DFT results

monoclinic Ag3Cu3AlSn (Pm) | PBEsol | N(E) within ~0.4 eV of EF 0.280 states/eV per atom
Ag2Mg3Zn (P63/mmc) | LDA | N(E) within ~0.4 eV of EF 0.251 states/eV per atom
trigonal B2NAs (P3m1) | GFN1-xTB (tight binding) | N(E) within ~0.4 eV of EF 0.025 states/eV per atom | highest Gamma-point phonon wavenumber of the calculated cell 919.0 1/cm
cubic Hf3ZrN4 (Pm-3m) | optB88-vdW | N(E) within ~0.4 eV of EF 0.309 states/eV per atom
orthorhombic Nb2WMoS8 (Pmm2) | rev-vdW-DF2 | N(E) within ~0.4 eV of EF 0.524 states/eV per atom
cubic MgCu2 (Fd-3m) | r²SCAN | N(E) within ~0.4 eV of EF 0.366 states/eV per atom
Fe5Co2 (Fmmm), Pt substituting for Co, under +1.2% of biaxial strain in the (001) plane ({110} on the underlying cubic axes), 25% Pt | LDA | N(E) within ~0.4 eV of EF 1.145 states/eV per atom | spin polarisation of the electronic states near the Fermi level -22.13 % | total spin magnetic moment of the cell 29.76 Bohr magnetons | largest local magnetic moment (spin contribution) 2.611 Bohr magnetons
tetragonal Pd5InP (P4/mmm) | r²SCAN | N(E) within ~0.4 eV of EF 0.205 states/eV per atom
Nb3CP2 (R32), Se substituting for P, 1 in 8 | PBE (remark: doubtful) | N(E) within ~0.4 eV of EF 0.529 states/eV per atom
Y3TiO6 (R3) | PBEsol (remark: doubtful) | N(E) within ~0.4 eV of EF 0.357 states/eV per atom
Ag5Pb2O6 (P-31m), neutral Ag-on-Pb antisite, 26-atom cell | r²SCAN | N(E) within ~0.4 eV of EF 0.145 states/eV per atom
rhombohedral Pt3CuAl4 (R3), Ag_Cu, 1 in 4 | PBEsol (remark: doubtful) | N(E) within ~0.4 eV of EF 0.220 states/eV per atom